DFT results

Within transition-state theory on rev-vdW-DF2//r²SCAN+rVV10, the reaction SiH2* → Si* + H2(g) (elimination from an adsorbed fragment; the group's H leaves with one of its own H atoms) bridging neighbouring atoms of two dimers in one row (Si and Si) on otherwise clean silicon (001)-(2×1) surface (in-plane supercell area 2.36 nm²) (remark: not checked against measurements; the reference surface relaxed to a lower form) is found to have a base-10 logarithm of the barrier-crossing rate constant in s⁻¹ at 400 °C of 0.4, a base-10 logarithm of the barrier-crossing rate constant in s⁻¹ at 600 °C of 3.4, a base-10 logarithm of the barrier-crossing rate constant in s⁻¹ at 800 °C of 5.4 and a base-10 logarithm of the barrier-crossing rate constant in s⁻¹ at 1000 °C of 6.7. The reaction Sn (second layer) + Si (top layer) → Sn (top layer) + Si (second layer) (direct exchange between the top two layers; the two bonded atoms swap places directly, with no adatom or vacancy to help) on clean Si(001)-2×1, strained by −1.5% in its plane (2.29 nm² cell) was studied in transition-state theory on r²SCAN+rVV10 (remark: not checked against measurements; a bare dimer is flat rather than buckled in some state; a spin crossing wasn't calculated; a structure isn't fully relaxed; its electronic state is in doubt), where its base-10 logarithm of the barrier-crossing rate constant in s⁻¹ at 400 °C equals 6.5, its base-10 logarithm of the barrier-crossing rate constant in s⁻¹ at 600 °C equals 8.1, its base-10 logarithm of the barrier-crossing rate constant in s⁻¹ at 800 °C equals 9.1 and its base-10 logarithm of the barrier-crossing rate constant in s⁻¹ at 1000 °C equals 9.7. Within transition-state theory on RPBE//r²SCAN+rVV10, the etch step (*O)3SiH + HF(g) + H2O(g) → (*O)3SiF + H2(g) + H2O(g) (HF replacing H, with H2O as the proton's relay) on hydroxylated α-cristobalite SiO₂(101) (4.9 OH/nm², single silanols) (A_cell = 1.63 nm²) (remark: r2SCAN+rVV10 missed its lab check on barriers) is found to have a base-10 logarithm of the first-order rate constant in s⁻¹ for reaction of the adsorbed reactant at 25 °C of -16.8, a base-10 logarithm of the first-order rate constant in s⁻¹ for reaction of the adsorbed reactant at 250 °C of -4.7 and a base-10 logarithm of the first-order rate constant in s⁻¹ for reaction of the adsorbed reactant at 600 °C of 1.6. The reaction GaCl3(g) + H* → GaCl2* + HCl(g) (exchange with a surface group; the two bonds swap partners) at a surface Ge atom next to Si on H-covered Si(001)-2×1 (in-plane supercell area 2.36 nm²) was studied in transition-state theory on ωB97M-V//r²SCAN+rVV10 (remark: not checked against measurements), where its log₁₀ of the first-order rate constant for reaction from the adsorbed state, in s⁻¹, at 800 °C equals 7.1 and its log₁₀ of the first-order rate constant for reaction from the adsorbed state, in s⁻¹, at 1000 °C equals 8.1. Within transition-state theory on HSE06-D3(BJ)//r²SCAN+rVV10, the reaction H* + H* → H2(g) (recombinative desorption) at two neighbouring top atoms (Ge-H and Ge-H) on Ge(111) surface covered with adsorbed hydrogen (in-plane supercell area 1.25 nm²) (remark: r2SCAN+rVV10 missed its lab check on barriers) is found to have a base-10 logarithm of the barrier-crossing rate constant in s⁻¹ at 300 °C of -2.5, a base-10 logarithm of the barrier-crossing rate constant in s⁻¹ at 400 °C of -0.2 and a base-10 logarithm of the barrier-crossing rate constant in s⁻¹ at 500 °C of 1.6. Within transition-state theory on rev-vdW-DF2//r²SCAN+rVV10, the reaction Hf(NMe2)4 → Hf(NMe2)3* + NMe2* (dissociative adsorption) on Ru(0001) with a 0.25 ML p(2×2) O overlayer in hcp hollow sites (in-plane supercell area 1.01 nm²) (remark: r2SCAN+rVV10 missed its lab check on barriers; crowded by its periodic images) is found to have a log₁₀ of the first-order rate constant for reaction from the adsorbed state, in s⁻¹, at 100 °C of 10.9, a log₁₀ of the first-order rate constant for reaction from the adsorbed state, in s⁻¹, at 200 °C of 11.4, a log₁₀ of the first-order rate constant for reaction from the adsorbed state, in s⁻¹, at 300 °C of 11.7 and a log₁₀ of the first-order rate constant for reaction from the adsorbed state, in s⁻¹, at 400 °C of 11.9. The reaction Si2H6(g) → Si2H5* + H* (dissociative adsorption) at the two atoms of one dimer (bare Si and bare Si) on clean Si(001)-2×1, with one P atom in the nearest like top site that isn't bonded to the site (2.36 nm² cell) was studied in transition-state theory on HSE06-D3(BJ)//r²SCAN+rVV10 (remark: r2SCAN+rVV10 missed its lab check on barriers), where its log₁₀ of the first-order rate constant for reaction from the adsorbed state, in s⁻¹, at 1000 °C equals 10.6. The reaction H* + H* → H2(g) (recombinative desorption) at neighbouring atoms of two dimers in one row (Si-H and Si-H) on Si(001)-(2×1):H with one Ga atom at the nearest non-bonded equivalent top-layer site to the reaction site (H-free Ga, 2.36 nm² cell) was studied in transition-state theory on r²SCAN+rVV10 (remark: this method missed its lab check on barriers), where its base-10 logarithm of the barrier-crossing rate constant in s⁻¹ at 400 °C equals -2.9, its base-10 logarithm of the barrier-crossing rate constant in s⁻¹ at 600 °C equals 1.0, its base-10 logarithm of the barrier-crossing rate constant in s⁻¹ at 800 °C equals 3.5 and its base-10 logarithm of the barrier-crossing rate constant in s⁻¹ at 1000 °C equals 5.2.